According to LAK, orthorhombic Co4HfZrSi2Ge2 [Amm2] has a DOS near EF (about ±0.4 eV) of 0.467 states/eV per atom.

According to PBE, the O_N defect (site 2 of 2) in delta-molybdenum mononitride [P63mc] (1 of 16 replaced) has a DOS near EF (about ±0.4 eV) of 0.387 states/eV per atom.